Simulation summary

formula  symmetry  theory  result
Ti2RhSn  P4/mmm  r2SCAN meta-GGA  nearest neighbours (Rh–Sn) 2.83 Å; nearest neighbours (Ti–Ti) 2.83 Å
Cs3AmSb2O6  P-3m1  r2SCAN meta-GGA  mean Bader basin volume (Cs) 34.6 Å³; mean Bader basin volume (Am) 18.0 Å³; mean Bader basin volume (Sb) 28.5 Å³; mean Bader basin volume (O) 16.3 Å³